Simulation summary

PBEsol gives Ge5Si2C9 [Pm] a lattice parameter a of 6.003 Å, a unit cell dimension b of 2.773 Å and a lattice constant c of 11.11 Å.